Calculated properties

Crystal & Symmetry & Theory & Remark & Result \\
\hline
yttrium palladium germanide (Y$_3$Pd$_2$Ge$_4$) & #12 & r2SCAN & - & Ge 4p PDOS per atom integrated over occupied states 2.9; DOS-weighted average of E − E$_F$ over occupied Ge 4p states -2.99 eV \\
cesium rubidium potassium hydride (Cs$_4$Rb$_3$KH$_8$) & #166 & HSE06 & - & calculated E$_g$ 3.33 eV \\
Cu2HgSiSeS3 & Cm & r2SCAN & - & electron DOS effective mass 0.17 m₀; effective DOS N$_c$ (T = 300 K) 1.7e+18 cm⁻³; energy distance from the lowest conduction band to the next 1.57 eV; hole effective mass 0.90 m₀; density-of-states mass m$_d$* for holes 1.8 m₀; 300 K effective density of valence-band states N$_V$ 5.9e+19 cm⁻³ \\
intermetallic Sc$_2$Pd$_3$Ga & #164 & r2SCAN & - & modulus of elasticity in shear 17.2 GPa; modulus of elasticity in tension 49.4 GPa; ν 0.44; theoretical density 7.99 g cm⁻³; modulus of hydrostatic compression 132 GPa; universal anisotropy index (5G_V/G$_R$ + K$_V$/K$_R$ − 6) 7.0 \\
CuFeBr$_3$Cl & #1 & r2SCAN+U+rVV10 & - & total magnetic moment per atom 0.00 μB/atom \\
europium oxide (EuO$_2$) & #12 & r2SCAN & - & splitting between the top valence band and the next same-spin band 0.01 eV \\
intermetallic Ta$_2$FeNiSn$_2$ & #122 & r2SCAN & - & principal EFG component V$_{zz}$ at the Ta site -7.47 ×10²¹ V/m²; Ta-site field-gradient asymmetry parameter 0.82; unsigned quadrupole coupling constant (QCC) of Ta 572 MHz; highest zero-field quadrupole resonance frequency of the Ta nuclei 114 MHz; principal EFG component V$_{zz}$ at the Fe site 0.79 ×10²¹ V/m²; Fe-site field-gradient asymmetry parameter 0.00 \\
Sn$_4$As$_6$P & #9 & r2SCAN+rVV10 & - & As 4p PDOS per atom integrated over occupied states 3.4; DOS-weighted average of E − E$_F$ over occupied As 4p states -3.60 eV; P 3p PDOS per atom integrated over occupied states 3.2; DOS-weighted average of E − E$_F$ over occupied P 3p states -6.05 eV \\
zirconium zinc carbide (Zr$_3$ZnC$_2$) & #194 & r2SCAN & metallic, and in good metals electrons carry most of the heat & K/μ 1.98; longitudinal sound velocity v$_L$ 6.00 km/s; v$_t$ 3.29 km/s; average speed of sound 3.67 km/s; θ$_{Debye}$ 436 K; minimum lattice thermal conductivity κ$_{min}$ 1.1 W m-1 K-1 \\
intermetallic Co$_3$Zn$_{10}$ & #42 & r2SCAN & - & plasma frequency ω$_p$ 3.92 eV; Fermi velocity v$_F$ (rms) 4.94 ×10⁵ m/s; ρ$_{0λ}$ product 24.9 ×10⁻¹⁶ Ω m²; minimum plasma frequency 3.89 eV; Drude plasma energy (maximum over directions) 3.96 eV; product of bulk resistivity and mean free path (ρ$_{0λ}$) along the optimal axis 24.1 ×10⁻¹⁶ Ω m² \\
calcium platinum phosphide (CaPtP) & #109 & r2SCAN & - & electronic density of states N(E$_F$) with SO coupling 0.37 per eV per atom; atomisation energy per atom including spin-orbit effects 4.79 eV/atom \\
K$_2$CaSi$_2$O$_5$(CO$_3$) & #182 & r2SCAN & - & electron eff. mass (ab plane) 0.53 m₀; electron effective mass along c 0.68 m₀ \\
Zn2NiTeO6 & C2/c & r2SCAN+U & - & avg. Bader vol. (Zn) 9.7 Å³; avg. Bader vol. (Ni) 8.5 Å³; avg. Bader vol. (Te) 8.6 Å³; avg. Bader vol. (O) 12.0 Å³ \\
francium niobium oxide (FrNb$_3$O$_8$) & #63 & r2SCAN & - & E_above_hull 10 meV/atom; theoretical density 5.21 g cm⁻³; formation enthalpy with spin-orbit coupling -2.838 eV/atom \\
Sc$_2$GeS & #166 & r2SCAN & - & interband contribution to ε$_2$ at 0.5 eV 19; interband contribution to ε$_2$ at 0.75 eV 14; interband contribution to ε$_2$ at 1 eV 15; interband contribution to ε$_2$ at 1.25 eV 16; interband contribution to ε$_2$ at 1.5 eV 16; interband contribution to ε$_2$ at 2 eV 14 \\
Sr$_3$Ni$_6$As$_4$P$_2$ & #71 & r2SCAN & - & interband contribution to ε$_2$ at 0.5 eV 64; interband contribution to ε$_2$ at 0.75 eV 40; interband contribution to ε$_2$ at 1 eV 25; interband contribution to ε$_2$ at 1.25 eV 17; interband contribution to ε$_2$ at 1.5 eV 14; interband contribution to ε$_2$ at 2 eV 10 \\
DyPt8P2 & C2/m & r2SCAN & - & stiffness matrix element C$_{44}$ 56.3 GPa; stiffness matrix element C$_{55}$ 60.7 GPa; stiffness matrix element C$_{66}$ 69.5 GPa; stiffness matrix element C$_{15}$ 0.0 GPa; stiffness matrix element C$_{25}$ -10.3 GPa; stiffness matrix element C$_{35}$ 13.2 GPa \\
Sm(HSeO$_3$)(SeO$_3$)·2H$_2$O & #19 & r2SCAN+rVV10 shifted to the HSE06 gap & - & static refractive index n(0) 1.73; high-frequency dielectric constant 2.98; n at 589 nm 1.75; birefringence in the long-wavelength limit 0.047; optical anisotropy Δn (589 nm) 0.050; Abbe value 44 \\
intermetallic Ba$_3$Zn$_2$In$_3$ & #12 & r2SCAN & - & In 5p PDOS per atom integrated over occupied states 2.9; DOS-weighted average of E − E$_F$ over occupied In 5p states -1.44 eV \\
molybdenum gallium germanide (Mo$_6$GaGe) & #200 & r2SCAN & - & principal EFG component V$_{zz}$ at the Mo site 5.55 ×10²¹ V/m²; Mo-site field-gradient asymmetry parameter 0.59; unsigned quadrupole coupling constant (QCC) of Mo 2.95 MHz; highest zero-field quadrupole resonance frequency of the Mo nuclei 0.836 MHz; principal EFG component V$_{zz}$ at the Ga site 0.00 ×10²¹ V/m²; principal EFG component V$_{zz}$ at the Ge site 0.00 ×10²¹ V/m² \\
Mg2Mn3O8 & P63mc & r2SCAN+U & - & volume per atom 10.2 A^3/atom \\
K3Na3FeCl8 & C2/m & HSE06 & - & calculated E$_g$ 3.91 eV \\
SmCr2Si2 & I4/mmm & r2SCAN & - & principal EFG component V$_{zz}$ at the Cr site 1.57 ×10²¹ V/m²; Cr-site field-gradient asymmetry parameter 0.00; unsigned quadrupole coupling constant (QCC) of Cr 5.68 MHz; highest zero-field quadrupole resonance frequency of the Cr nuclei 2.84 MHz; principal EFG component V$_{zz}$ at the Si site 2.22 ×10²¹ V/m²; Si-site field-gradient asymmetry parameter 0.00 \\
stannite CuZn$_2$GaS$_4$ & - & HSE06 & - & calculated E$_g$ 2.63 eV \\